First-principles data

Sr3AuIn [C2/m] / r2SCAN meta-GGA / interband ε2 (3 eV) 3.4 / interband ε2 (5 eV) 3.6
Ba3Ag4Bi4 [Immm, no. 71] / r2SCAN+rVV10 / interband ε2 (3 eV) 15 / interband ε2 (5 eV) 5.7
CsTlPb [Cm] / r2SCAN meta-GGA / interband ε2 (3 eV) 13 / interband ε2 (5 eV) 2.9
Pd3Au2Sb2 [C2/m, no. 12] / r2SCAN meta-GGA / interband ε2 (0.5 eV) 45 / interband ε2 (0.75 eV) 39 / interband ε2 (1 eV) 31 / interband ε2 (1.25 eV) 26 / interband ε2 (1.5 eV) 25 / interband ε2 (2 eV) 17
NbAu8Al2 [C2/m, no. 12] / r2SCAN meta-GGA / interband ε2 (3 eV) 13 / interband ε2 (5 eV) 6.6
Sc2NiPt [P4/mmm, no. 123] / r2SCAN meta-GGA / interband ε2 (0.5 eV) 20 / interband ε2 (0.75 eV) 14 / interband ε2 (1 eV) 15 / interband ε2 (1.25 eV) 7.9 / interband ε2 (1.5 eV) 7.5 / interband ε2 (2 eV) 6.7
Zr3PtAl3 [Cmcm, no. 63] / r2SCAN meta-GGA / interband ε2 (3 eV) 12 / interband ε2 (5 eV) 9.4
ordered IrSn0.75Ge0.25 [Pm, no. 6] / r2SCAN meta-GGA / interband ε2 (0.5 eV) 28 / interband ε2 (0.75 eV) 22 / interband ε2 (1 eV) 25 / interband ε2 (1.25 eV) 23 / interband ε2 (1.5 eV) 22 / interband ε2 (2 eV) 17
Zr3IrN [Cmcm, no. 63] / r2SCAN meta-GGA / interband ε2 (0.5 eV) 54 / interband ε2 (0.75 eV) 42 / interband ε2 (1 eV) 30 / interband ε2 (1.25 eV) 31 / interband ε2 (1.5 eV) 29 / interband ε2 (2 eV) 18
Y8Ga3Te4Se [R-3m, no. 166] / r2SCAN+rVV10 / interband ε2 (0.5 eV) 45 / interband ε2 (0.75 eV) 26 / interband ε2 (1 eV) 20 / interband ε2 (1.25 eV) 14 / interband ε2 (1.5 eV) 11 / interband ε2 (2 eV) 8.4
SrPt2Sn2 [P21/m, no. 11] / r2SCAN meta-GGA / interband ε2 (3 eV) 5.8 / interband ε2 (5 eV) 6.5
VAl2 [I41/amd, no. 141] / r2SCAN meta-GGA / interband ε2 (0.5 eV) 103 / interband ε2 (0.75 eV) 57 / interband ε2 (1 eV) 42 / interband ε2 (1.25 eV) 27 / interband ε2 (1.5 eV) 21 / interband ε2 (2 eV) 17